Calculated properties

Pt2Si (P63/mmc) by AM05 => mean density of states in a window of roughly ±0.2 eV centred on E_F 0.380 states/eV per atom
Cu7Si2 (P-3m1) by BEEF-vdW => mean density of states in a window of roughly ±0.2 eV centred on E_F 0.249 states/eV per atom
FeTi2Si2 (C2/m), (001) biaxial strain, ε = -1% by PBEsol => mean density of states in a window of roughly ±0.2 eV centred on E_F 0.542 states/eV per atom, strain energy E_s 3.695 meV atom⁻¹, mean in-plane stress (negative in compression) -3.795 GPa
B2 RuAl by TASK => mean density of states in a window of roughly ±0.2 eV centred on E_F 0.707 states/eV per atom, Fermi-surface average of v_F 6.239 10⁵ m/s